[B2GP-PLYP-D3(BJ)//ωB97X-D3(BJ)] gas-phase dissociative electron attachment e⁻ + Si(CH2SiMe3)F3 → SiF3 + CH2SiMe3⁻ (remark: not checked against measurements): thermochemical threshold energy at 0 K = 3.57 eV
[r2SCAN-D4//ωB97X-D3(BJ)] electron-induced heterolytic cleavage RhFCl2 → RhCl2⁺ + F⁻ in the gas phase (remark: not checked against measurements; a ground state's spin is unsure): thermochemical threshold energy at 0 K = 9.73 eV
[r2SCAN-D4//ωB97X-D3(BJ)] gas-phase dissociative electron attachment e⁻ + SnMe3(CH2SiMe3) → SnMe3 + CH2SiMe3⁻ (remark: not checked against measurements): thermochemical threshold energy at 0 K = 2.04 eV
[PBE0-D3(BJ)//ωB97X-D3(BJ)] gas-phase dissociative electron attachment e⁻ + Ta(NEt)I3 → TaI3⁻ + NEt (remark: not checked against measurements; the double hybrid and the other functionals disagree): thermochemical threshold energy at 0 K = 4.21 eV